First-principles data

Nb2CP [P63/mmc], (11-20) surface, 6.5 Å film by GGA-PBEsol -> density of states within about 0.2 eV of the Fermi level 0.597 states/eV per atom